At the r2SCAN+rVV10 level, AuCsSe3Si in C2/m, No. 12 shows an Au quadrupolar coupling magnitude of 692 MHz and a position of the highest-frequency peak in the gold NQR spectrum of 346 MHz. According to r2SCAN+rVV10, CrCs2Np2S6 in C2/m, No. 12 has a zz component of the Cr electric-field-gradient tensor in its principal axis system of -0.90 ×10²¹ V/m² and a (Vxx − Vyy)/Vzz at the Cr site of 0.42. According to r2SCAN+SOC, CoSSb in Pbca, No. 61 (remark: The undoped crystal's own electrons and holes change the coefficient by 10 μV/K or more up to 10¹⁹ per cm³ at 600 K and up to 10²⁰ at 900 K, and the second set's often at heavier doping and lower temperature too. Those values, of which some even have their sign reversed, hang on the gap, and on giving electrons and holes the same relaxation time. r2SCAN usually makes a gap too narrow) has an intrinsic a-axis thermopower at room temperature of -103 μV K⁻¹, a Sb (undoped, 300 K) of -338 μV K⁻¹, a Sb (undoped, 600 K) of -75 μV K⁻¹ and a Sb (undoped, 900 K) of -32 μV K⁻¹. According to HSE06, the point defect Li_Be in As4BeMgSn2 in I-4, No. 82 has a charge-state transition level (-/0) referenced to the VBM of 0.04 eV and a charge-state transition level (-/0) under the CBM of 1.23 eV. At the r2SCAN with HSE06 band edges level, the point defect Mg_Cu in BaCu2O2 in I41/amd, No. 141 (in the growth limit that most favours this defect) (remark: further charges may be stable) shows a ΔHf (EF = E_VBM + Eg/2) of 2.21 eV. According to r2SCAN+rVV10 with HSE06 band edges, the point defect N_Se in 1T-Se2Sn in P-3m1, No. 164 has a charge-state transition level (-/0) referenced to the VBM of 0.78 eV and a charge-state transition level (-/0) under the CBM of 0.53 eV. According to r2SCAN, CaAu2Zn6 in P4/mmm has an Au quadrupolar coupling magnitude of 235 MHz and a position of the highest-frequency peak in the gold NQR spectrum of 118 MHz. At the r2SCAN level, CrIrMn2 in P4/mmm, No. 123 shows a zz component of the Ir electric-field-gradient tensor in its principal axis system of 12.5 ×10²¹ V/m², a (Vxx − Vyy)/Vzz at the Ir site of 0.00, an Ir quadrupolar coupling magnitude of 246 MHz and a position of the highest-frequency peak in the iridium NQR spectrum of 123 MHz. According to r2SCAN, FeSi2 in C2/m, No. 12 has a stiffness coefficient c55 of 109 GPa, a stiffness coefficient c15 of 67.5 GPa and a stiffness coefficient c25 of -17.8 GPa. At the r2SCAN+rVV10 level, Au-197 Mossbauer data on AuCsO in I4/mmm, No. 139 shows a quadrupole splitting ΔEQ of Au of -4.85 mm/s, a zz component of the Au electric-field-gradient tensor in its principal axis system of -45.5 ×10²¹ V/m² and a (Vxx − Vyy)/Vzz at the Au site of 0.16. According to r2SCAN+SOC, Co4Pt in Imma, No. 74 has a magnetocrystalline anisotropy K of 1.02 MJ/m³, a magnetic anisotropy energy (MAE) of 0.095 meV per magnetic atom, a magnetocrystalline anisotropy field μ₀H_A of 1.6 T, a hardness parameter κ of 0.72 and a theoretical (BH)_max of 494 kJ/m³. At the HSE06+SOC level, LaInOSe2 in P4/nmm shows an intrinsic thermopower at 900 K with a scattering rate proportional to the density of states of -55 μV K⁻¹. At the r2SCAN+rVV10 level, a film of trigonal GeO2(10-10) on Rb2HgO2(110) shows a work of separation of 1.34 J/m^2 and an interface dipole potential of 3.28 eV. According to r2SCAN+U shifted to the HSE06 gap, F8In2TlW in C2/m, No. 12 has a 589 nm absorption coefficient due to k-conserving transitions of 5.7 per μm. At the r2SCAN level, 4H-SiC covered by a-Nb2Zr2O9 (remark: a learned potential made the glass) shows a ρ (insulator) of 4.504 g/cm^3 and an electronic dielectric constant of the gate insulator of 4.308. At the r2SCAN level, PdCuAu14 in P4/mmm shows a zz component of the Pd electric-field-gradient tensor in its principal axis system of 0.00 ×10²¹ V/m². According to r2SCAN, Ba6PtRh2 in P-31m, No. 162 has a zz component of the Pt electric-field-gradient tensor in its principal axis system of 0.56 ×10²¹ V/m² and a (Vxx − Vyy)/Vzz at the Pt site of 0.00. At the r2SCAN with HSE06 band edges level, the point defect Fe_Sn in Ba2O6SnTi in Fm-3m, No. 225 (remark: further charges may be stable) shows an unpaired-electron count n_unp at a net charge of 0 of 4. At the r2SCAN level, Ge4IrSr2Zn3 in P-4m2, No. 115 shows an Ir quadrupolar coupling magnitude of 102 MHz and a position of the highest-frequency peak in the iridium NQR spectrum of 51.2 MHz. At the HSE06+SOC level, BaHgS2 in Pmc21, No. 26 shows a relaxation-time-normalized electrical conductivity of the undoped crystal at 900 K of 3.1e-05 ×10¹⁸ per Ω m s. According to r2SCAN, YBiIrO6 in P-31c has a zz component of the Bi electric-field-gradient tensor in its principal axis system of -4.26 ×10²¹ V/m², a Bi quadrupolar coupling magnitude of 43.5 MHz and a position of the highest-frequency peak in the bismuth NQR spectrum of 7.24 MHz. According to r2SCAN+rVV10, C2/c ZnSiO3(100) on P63/mmc InSe(0001) has a work of separation of 0.38 J/m^2. At the r2SCAN level, Zr2TaAu in Pmmm shows a zz component of the Au electric-field-gradient tensor in its principal axis system of -23.4 ×10²¹ V/m², a (Vxx − Vyy)/Vzz at the Au site of 0.54, an Au quadrupolar coupling magnitude of 309 MHz and a position of the highest-frequency peak in the gold NQR spectrum of 162 MHz. According to r2SCAN+rVV10, I41md NbP(001) on P63mc GaN(10-10) (remark: this method failed a lab check: work of separation) has a work of separation of 1.48 J/m^2.